Calculated properties

We ran SCAN+rVV10 on Hf2SnS6 in P-3m1 and found that its cell volume per atom is 22.5 A^3/atom.
When VNi6Bi in P4/mmm (-3% biaxial strain in the (001) plane, other dimensions held) is calculated with r²SCAN (remark: without LO-TO splitting), the highest phonon wavenumber at q = 0 (without LO–TO splitting) is 316 cm^-1.